Computed values

| Formula | Symmetry | System | Theory | Stretching force constant between Ga and O (the 2nd nearest O) [eV/Å²] |
|---|---|---|---|---|
| monoclinic ZrO₂ | P2₁/c, No. 14 | Ga_{Zr} defect, charge state -1 | HSE06 | 2.8 |